First-principles data

| crystal | symmetry | method | density of states N(E) averaged over approximately EF ± 0.4 eV [states/eV per atom] |
|---|---|---|---|
| Sr3GaO | Pm-3m | TM | 0.679 |